DFT results

electron-attachment-induced NH2 loss from gas-phase Ge(NH2)2 giving Ge(NH2)⁻; B2GP-PLYP-D3(BJ)//ωB97X-D3(BJ) (remark: not checked against measurements); thermochemical threshold Eth(0 K): 3.43 eV
ion-pair process e⁻ + Se(SiH3)2 → [Se(SiH3)]⁻ + [SiH3]⁺ + e⁻ (gas phase); CCSD(T)//ωB97X-D3(BJ) (remark: not checked against measurements); thermochemical threshold Eth(0 K): 8.67 eV
dissociative electron ionisation of an isolated IrHF2 molecule into IrF2⁺, atomic hydrogen and 2 outgoing electrons; CCSD(T)//ωB97X-D3(BJ) (remark: not checked against measurements); thermochemical threshold Eth(0 K): 13.35 eV
the gas-phase dissociative electron attachment e⁻ + SiH(SH) → SiH + SH⁻; CCSD(T)//ωB97X-D3(BJ) (remark: not checked against measurements); thermochemical threshold Eth(0 K): 1.53 eV
electron-impact ion-pair formation from gas-phase CuI2 giving CuI⁺ and I⁻; CCSD(T)//ωB97X-D3(BJ) (remark: not checked against measurements); thermochemical threshold Eth(0 K): 7.35 eV
gas-phase dissociative ionization e⁻ + Si(OMe)4 → Si(OMe)3⁺ + OCH3 + 2 e⁻; PBE0-D3(BJ)//ωB97X-D3(BJ) (remark: not checked against measurements); thermochemical threshold Eth(0 K): 11.18 eV
gas-phase ion-pair formation e⁻ + RhCp(CNMe) → Rh(CNMe)⁺ + Cp⁻ + e⁻, CNMe: methyl isocyanide; ωB97M-V//ωB97X-D3(BJ) (remark: not checked against measurements; a ground state's spin is unsure); thermochemical threshold Eth(0 K): 7.49 eV
dissociative electron ionisation of an isolated ReS2 molecule giving neutral ReS, S⁺ and 2 outgoing electrons; r2SCAN-D4//ωB97X-D3(BJ) (remark: not checked against measurements; a ground state's spin is unsure); thermochemical threshold Eth(0 K): 15.66 eV
gas-phase dissociative ionization e⁻ + CH2FCH=CH2 → C2H3⁺ + CH2F + 2 e⁻, parent molecule: 3-fluoropropene; B2GP-PLYP-D3(BJ)//ωB97X-D3(BJ) (remark: this method's mean absolute error is over its lab check's limit); thermochemical threshold Eth(0 K): 12.84 eV
gas-phase ion-pair formation e⁻ + Zn(OSiMe3) → Zn⁺ + OSiMe3⁻ + e⁻; CCSD(T)//ωB97X-D3(BJ) (remark: not checked against measurements); thermochemical threshold Eth(0 K): 8.55 eV
gas-phase dissociative ionization e⁻ + SiH3(NEtMe) → SiH3⁺ + NEtMe + 2 e⁻; CCSD(T)//ωB97X-D3(BJ) (remark: not checked against measurements); thermochemical threshold Eth(0 K): 11.90 eV
the gas-phase dissociative ionization e⁻ + HfMe(OMe) → Hf(OMe)⁺ + CH3 + 2 e⁻; B2GP-PLYP-D3(BJ)//ωB97X-D3(BJ) (remark: not checked against measurements); thermochemical threshold Eth(0 K): 8.95 eV
gas-phase dissociative electron attachment e⁻ + GaMe(CF3) → Ga(CF3) + CH3⁻; ωB97M-V//ωB97X-D3(BJ) (remark: not checked against measurements); thermochemical threshold Eth(0 K): 1.22 eV
the gas-phase dissociative electron attachment e⁻ + SnF4(py) → SnF3(py) + F⁻, py: pyridine; r2SCAN-D4//ωB97X-D3(BJ) (remark: not checked against measurements); thermochemical threshold Eth(0 K): 1.49 eV
the gas-phase dissociative ionization e⁻ + PH → P + H⁺ + 2 e⁻; B2GP-PLYP-D3(BJ)//ωB97X-D3(BJ) (remark: not checked against measurements); thermochemical threshold Eth(0 K): 16.56 eV
gas-phase EI fragmentation Co(SiH3) + e⁻ → [SiH3]⁺ + Co + 2e⁻; ωB97M-V//ωB97X-D3(BJ) (remark: not checked against measurements); thermochemical threshold Eth(0 K): 10.65 eV
gas-phase ion-pair formation e⁻ + SnMe3(NH2) → SnMe3⁺ + NH2⁻ + e⁻; r2SCAN-D4//ωB97X-D3(BJ) (remark: not checked against measurements); thermochemical threshold Eth(0 K): 8.94 eV
the gas-phase dissociative ionization e⁻ + AsH2I → AsHI + H⁺ + 2 e⁻; ωB97M-V//ωB97X-D3(BJ) (remark: not checked against measurements); thermochemical threshold Eth(0 K): 16.36 eV
the gas-phase dissociative ionization e⁻ + BiF → Bi + F⁺ + 2 e⁻; r2SCAN-D4//ωB97X-D3(BJ) (remark: not checked against measurements); thermochemical threshold Eth(0 K): 21.50 eV
the gas-phase dissociative electron attachment e⁻ + Ta(NEtMe)2 → Ta(NEtMe)⁻ + NEtMe; r2SCAN-D4//ωB97X-D3(BJ) (remark: not checked against measurements); thermochemical threshold Eth(0 K): 3.63 eV
gas-phase ion-pair formation e⁻ + Ru(C4H6) → Ru⁻ + 1,3-C4H6⁺ + e⁻, ligand: butadiene; r2SCAN-D4//ωB97X-D3(BJ) (remark: not checked against measurements; an atom's spin-orbit lowering may be too small); thermochemical threshold Eth(0 K): 10.22 eV
gas-phase NH2⁺ formation via e⁻ + CuCl(NH2) → CuCl + NH2⁺ + 2e⁻; r2SCAN-D4//ωB97X-D3(BJ) (remark: not checked against measurements; the double hybrid and the other functionals disagree); thermochemical threshold Eth(0 K): 13.89 eV
gas-phase SH⁺ formation via e⁻ + Sc(SH)2 → Sc(SH) + SH⁺ + 2e⁻; r2SCAN-D4//ωB97X-D3(BJ) (remark: not checked against measurements; a ground state's spin is unsure); thermochemical threshold Eth(0 K): 14.22 eV
gas-phase dissociative electron attachment e⁻ + LaCl2(NMe2) → LaCl(NMe2) + Cl⁻; r2SCAN-D4//ωB97X-D3(BJ) (remark: not checked against measurements); thermochemical threshold Eth(0 K): 1.75 eV
the gas-phase dissociative electron attachment e⁻ + (CF3CO)2O → CF3CO2 + CF3CO⁻, parent molecule: trifluoroacetic anhydride; r2SCAN-D4//ωB97X-D3(BJ) (remark: not checked against measurements); thermochemical threshold Eth(0 K): 2.14 eV
gas-phase dissociative ionization e⁻ + Mo(allyl)(CO)2 → Mo(CO)2⁺ + allyl + 2 e⁻; r2SCAN-D4//ωB97X-D3(BJ) (remark: not checked against measurements; a ground state's spin is unsure); thermochemical threshold Eth(0 K): 10.13 eV
the gas-phase dissociative electron attachment e⁻ + AlMe2(OEt) → AlMe(OEt) + CH3⁻; PBE0-D3(BJ)//ωB97X-D3(BJ) (remark: not checked against measurements); thermochemical threshold Eth(0 K): 3.44 eV
gas-phase DEA reaction TeF5 + e⁻ → TeF4 + F⁻; B2GP-PLYP-D3(BJ)//ωB97X-D3(BJ) (remark: not checked against measurements); thermochemical threshold Eth(0 K): -1.73 eV
gas-phase dissociative ionization e⁻ + Hf(iPr)Cl3 → Hf(iPr)Cl2 + Cl⁺ + 2 e⁻; PBE0-D3(BJ)//ωB97X-D3(BJ) (remark: not checked against measurements); thermochemical threshold Eth(0 K): 18.39 eV
electron-impact ion-pair formation from gas-phase CoHF2 giving CoHF⁺ and F⁻; CCSD(T)//ωB97X-D3(BJ) (remark: not checked against measurements; spin-contaminated); thermochemical threshold Eth(0 K): 10.85 eV
dissociative attachment process e + ZrH2F → F + ZrH2⁻ in the gas phase; CCSD(T)//ωB97X-D3(BJ) (remark: not checked against measurements); thermochemical threshold Eth(0 K): 6.15 eV
gas-phase dissociative ionization e⁻ + AlMe(NH2) → AlMe + NH2⁺ + 2 e⁻; ωB97M-V//ωB97X-D3(BJ) (remark: not checked against measurements); thermochemical threshold Eth(0 K): 13.95 eV